Ir(111) with 0.25 ML of O in fcc hollows, (2×2), band of the skeletal bend at C bonded to three C and Pt (the higher in wavenumber of 2 such; 2 modes per cell) at the reacting site after the step Pt(MeCp)Me3 → C9H15Pt* + H* (Pt(MeCp)Me3 dissociates at a C-H bond of the ring's methyl), cell area 1.0 nm² | r2SCAN+rVV10 (remark: such values missed their lab check in r2SCAN+rVV10; the product may have lower forms) | intensity-weighted mean harmonic frequency: 653 1/cm
B1 MgO, Ti(Mg)-B(Mg), charge +3, Cs symmetry, local vibrational mode: the 3rd highest of 4, mostly of atoms other than the defect's B | r2SCAN meta-GGA (remark: its lab check passed, but had no case like this) | harmonic wavenumber: 863 1/cm | harmonic LVM frequency for ¹⁰B instead of ¹¹B at the defect B site: 865 1/cm
a-InGaZnO4 surface at a coverage of 6.9 OH/nm², band of the O-H stretch of OH bonded to Ga and In (one mode per cell) at the reacting site after the step O-SiH2(NHtBu)* + H2O → O-SiH2(OH)* + tBuNH2 (earlier: SiH2(NHtBu)2 binds at O-H and loses NHtBu as tBuNH2), cell area 1.2 nm² | r2SCAN+rVV10 (remark: such values missed their lab check in r2SCAN+rVV10; one small patch, and a learned potential made the glass; the product may have lower forms) | harmonic wavenumber: 3754 1/cm | anharmonicity-corrected wavenumber (Morse model): 3566 1/cm | ω_harm (D in place of H): 2732 1/cm
hydroxylated monoclinic HfO2(-111), with 2.3 terminal OH and 2.3 bridging OH per nm², band of the symmetric Hf-O stretch of OH bonded to two Hf (mixed with the bend of OH bonded to two Hf; Hf-O stretch of OH bonded to two Hf; 2 modes per cell) at the reacting site before the step O-H* + O-HfCl3* → (O)2HfCl2* + HCl (earlier: HfCl4 binds at O-H and loses Cl as HCl), 1.3 nm² cell | r2SCAN+rVV10 (remark: such values missed their lab check in r2SCAN+rVV10; less sure, as it couples to atoms that were held) | intensity-weighted mean harmonic frequency: 490 1/cm | ω_harm (D in place of H): 442 1/cm
hexagonal La2O3 [P-3m1], H(i)-Al(La), charge -1, Cs symmetry, local vibrational mode: the 2nd highest of 7 | RPBE at r2SCAN's lattice | harmonic wavenumber for a supercell of 70 lattice sites with single-k-point sampling: 885 1/cm
zincblende GaP, O(P)-N(P), charge +1, Cs symmetry, local vibrational mode: the 2nd highest of 6 | RPBE at r2SCAN's lattice | harmonic wavenumber for a supercell of 64 lattice sites with single-k-point sampling: 464 1/cm
bare Ru(0001), band of the wag of CH2 bonded to C and two Ru (the lower in wavenumber of 2 such; one mode per cell) at the reacting site after the step Et* → CH2=CH2* + H* (earlier: Et is adsorbed alone), 1.0 nm² cell | r2SCAN+rVV10 (remark: such values missed their lab check in r2SCAN+rVV10; the product may have lower forms) | harmonic wavenumber: 1052 1/cm | ω_harm (D in place of H): 759 1/cm
amorphous Si3N4 with 4.3 NH2 and 4.3 NH per nm², band of the Si-N stretch of NH2 bonded to Si (mixed with the motion of the slab's own bonds; the higher in wavenumber of 2 such; 4 modes per cell) at the reacting site before the step N-H* + SiMe3(NMe2) → N-SiMe3* + HNMe2, 1.2 nm² cell | r2SCAN+rVV10 (remark: such values missed their lab check in r2SCAN+rVV10; one small patch, and a learned potential made the glass) | intensity-weighted mean harmonic frequency: 863 1/cm | ω_harm (D in place of H): 792 1/cm
bare monoclinic WO3 (001) slab, band of the antisymmetric Hf-Cl stretch of Cl bonded to Hf (one mode per cell) at the reacting site after the step HfCl4 → HfCl3* + Cl*, cell area 1.1 nm² | r2SCAN+rVV10 (remark: such values missed their lab check in r2SCAN+rVV10; the product may have lower forms) | harmonic wavenumber: 400 1/cm
cubic BAs, H(i)-V(As), charge +1, C3v symmetry, further mode above the host's phonon bands: the highest of 2, largest on a B with 3 As as neighbours | r2SCAN meta-GGA | harmonic wavenumber: 751 1/cm
α-quartz SiO2(0001) covered with geminal silanols at a density of 9.7 nm⁻², band of the bend of OH bonded to Si (the higher in wavenumber of 2 such; one mode per cell) at the reacting site after the step O-H* + SiMe3(NMe2) → O-SiMe3* + HNMe2, cell area 1.4 nm² | r2SCAN+rVV10 (remark: such values missed their lab check in r2SCAN+rVV10; the product may have lower forms) | harmonic wavenumber: 1050 1/cm | ω_harm (D in place of H): 776 1/cm
cubic Y2O3, N(O)-Al(Y), charge +4, C1 symmetry, local vibrational mode: the 3rd highest of 6 | PBEsol at r2SCAN's lattice (remark: its lab check passed, but had no case like this) | harmonic wavenumber: 800 1/cm
wurtzite GaN [P63mc], Fe on Ga's site next to interstitial Li, charge 0, Cs symmetry, local vibrational mode: the 4th highest of 6, mostly of atoms other than the defect's Li, in a phonon gap | r2SCAN meta-GGA (remark: its lab check passed, but had no case like this) | harmonic wavenumber: 487 1/cm
cubic Sc2O3, Zr(Sc)-N(O), charge 0, C1 symmetry, local vibrational mode: the only one | PBEsol at r2SCAN's lattice (remark: its lab check passed, but had no case like this) | harmonic wavenumber: 730 1/cm
zinc-blende SiGe [F-43m], B on Ge's site next to P on Ge's site, an ordered alloy, charge 0, Cs symmetry, local vibrational mode: the 2nd highest of 10 | HSE06 at r2SCAN's lattice | harmonic wavenumber for a supercell of 64 lattice sites with single-k-point sampling: 618 1/cm
Ge-I, Si(Ge)-B(Ge), at the measured lattice, charge -1, C3v symmetry, local vibrational mode: the 3rd highest of 4, 2-fold degenerate | r2SCAN meta-GGA | harmonic wavenumber: 357 1/cm | harmonic wavenumber for a supercell of 64 lattice sites with single-k-point sampling: 349 1/cm | harmonic vibrational frequency with silicon-30 substituted for the defect's silicon-28 atom: 348 1/cm
quartz-type GeO2, Si(Ge), charge 0, C2 symmetry, local vibrational mode: the 2nd highest of 10 | PBEsol at r2SCAN's lattice (remark: its lab check passed, but had no case like this; may lie within the host's longitudinal optical band) | harmonic wavenumber: 988 1/cm
hydroxylated α-Al2O3(0001), with 15.3 bridging OH per nm², band of the Al-O stretch of OH bonded to two Al (one mode per cell) at the reacting site after the step O-SiMe3* + AlMe3 → O-AlMe2* + SiMe4 (earlier: SiMe3(NMe2) binds at O-H and loses NMe2 as HNMe2), 1.4 nm² cell | r2SCAN+rVV10 (remark: such values missed their lab check in r2SCAN+rVV10; the product may have lower forms; less sure, as it couples to atoms that were held) | harmonic wavenumber: 681 1/cm
cubic GaAs, C(As)-As(Ga), charge +1, C3v symmetry, local vibrational mode: the highest of 2, 2-fold degenerate | RPBE at r2SCAN's lattice | harmonic wavenumber for a supercell of 64 lattice sites with single-k-point sampling: 526 1/cm
sphalerite ZnSe, H(i)-V(Zn), charge -1, C3v symmetry, local vibrational mode: the highest of 2, mainly a stretch of Se-H | HSE06 at r2SCAN's lattice | harmonic wavenumber for a supercell of 64 lattice sites with single-k-point sampling: 2293 1/cm
otherwise H-covered Si(110), band of the Si-H stretch of SiH bonded to three Si (2 modes per cell) beside the reacting site before the step SiH2Cl2(g) → SiH2Cl* + Cl* (at two bonded surface atoms (bare Ge and bare Ge)), 1.3 nm² cell | rev-vdW-DF2 | intensity-weighted mean harmonic frequency: 2064 1/cm
2×1-reconstructed (001) face of Si0.25Ge0.75 otherwise covered with hydrogen, band of the symmetric stretch of H bonded to B and Si (mixed with the antisymmetric stretch of H bonded to B and Si; one mode per cell) at the reacting site after the step B2H6(g) → BH3* + BH3(g) (at the two atoms of one dimer (bare Si and bare Si)), cell area 2.5 nm² | rev-vdW-DF2 (remark: the product may have lower forms) | harmonic wavenumber: 1631 1/cm
beta-Ga2O3, Si(Ga)-N(O), charge 0, at a 4-fold site of O and a 4-fold site of Ga, Cs symmetry, local vibrational mode: the 2nd highest of 4 | RPBE at r2SCAN's lattice (remark: its lab check passed, but had no case like this; may lie within the host's longitudinal optical band) | harmonic wavenumber: 829 1/cm
w-AlN, H(i)-Ca(Al), charge 0, Cs symmetry, local vibrational mode: the highest of 3, mainly a stretch of N-H | r2SCAN meta-GGA | harmonic wavenumber: 3372 1/cm | harmonic frequency with the defect's H replaced by D: 2460 1/cm | mode wavenumber in the harmonic approximation (one N 1.02 Å from the defect's H labelled as ¹⁵N rather than ¹⁴N): 3365 1/cm